rhombohedral AlInMgO4 (space group R3m) (under 4 GPa) was studied in DFT-PBEsol, where its volume equals 10.9 Å³/atom.

Within DFT-PBE, monoclinic VTa3O10 (space group Pm) (+1% [100] uniaxial strain) is found to have a calculated smallest direct gap of 1.525 eV.

21R-SiC (space group R3m) (-1.6% biaxial strain in the (0001) plane) was studied in DFT-PBEsol, where its calculated band gap equals 1.64 eV. Measurements on unstrained SiC (21R, R3m) find a band gap of 2.86 eV (exciton energy gap, at 4.2 or 6 K).

Within DFT-PBEsol, monoclinic TaNb2TiC4 (space group P2/m) (+2.4% [010] uniaxial strain) is found to have a volume of 10.9 Å³/atom.